DFT results

DFT (r2SCAN) run on PdRh5Hf6 (Immm) finished: hyperbolic bandwidth = 0.00 eV, mean imaginary part of the interband dielectric function from 800 to 2500 nm = 40
DFT (r2SCAN) run on U3Si (Pm-3m) finished: imaginary part of the interband dielectric function at 3 eV = 23, imaginary part of the interband dielectric function at 5 eV = 11
DFT (r2SCAN) run on Co2LaGe2 (P4/nmm) finished: La 5d partial density of states at the Fermi level per eV per La atom = 0.69, La 4f partial density of states at the Fermi level per eV per La atom = 0.089, Co 3d partial density of states at the Fermi level per eV per Co atom = 0.92, Ge 4s partial density of states at the Fermi level per eV per Ge atom = 0.034, Ge 4p partial density of states at the Fermi level per eV per Ge atom = 0.36
DFT (r2SCAN) run on ScPd2InGa2 (P-3m1) finished: C_abs/V of a small sphere in water (400–700 nm) = 21 μm²/μm³, C_abs/V of a small sphere in water (700–1350 nm) = 5.3 μm²/μm³